DFT results

Q: What does r2SCAN+rVV10//rev-vdW-DF2 give for the splitting of surface-bound O3 into surface-bound O2 and one oxygen adatom on rhodium (211) precovered with methylcyclopentadienyl at an areal density of 1.7 nm⁻² (slab area 1.78 × 10⁻¹⁴ cm² per cell) (remark: the same calculation in rev-vdW-DF2 missed its lab check on clean surfaces' barriers; the layer has a lower arrangement that the search missed; no saddle was found on the path; the slab's lower magnetic state isn't used)?
A: The highest energy on the proposed pathway, relative to the vapor-phase reactant is -3.59 eV.